Ni2Cu in P-3m1; DFT (PBEsol); total magnetic moment per atom 0.30 Bohr magnetons per atom
orthorhombic CoFe in Cmmm, No. 65; DFT (PBEsol); total magnetic moment per atom 2.16 Bohr magnetons per atom [measured: CoFe (Pm-3m): saturation moment per atom 2.42 μB (ordered alloy)]
PbNdV2O5 in P4/mmm; r2SCAN+rVV10 (remark: doubtful); total magnetic moment per atom 0.69 Bohr magnetons per atom
tetragonal Sr₂NiSn₂O₇ in P4̄2₁m, No. 113; DFT (r2SCAN); total magnetic moment per atom 0.00 Bohr magnetons per atom
Fe3PdNi2 in C2/m, +1% biaxial strain in the (001) plane; WC; total magnetic moment per atom 1.63 Bohr magnetons per atom
monoclinic VSn₃S₆Se₂ in P2/m, No. 10, +0.8% biaxial strain in the (001) plane; DFT (LDA); total magnetic moment per atom 0.06 Bohr magnetons per atom
CoVS₂Br₂, 2D sheet, +1.5% biaxial strain in its plane; HSEsol; total magnetic moment per atom 0.33 Bohr magnetons per atom
trigonal Ge₂V₂Te₅ in P3̄m1, No. 164, on the lattice of Ge2Sb2Te5; hybrid DFT (HSE06); total magnetic moment per atom 0.45 Bohr magnetons per atom